Computed values

LiSrIrH<sub>6</sub> (space group No. 216)
functional: PBEsol
volume: 10.5 Å³/atom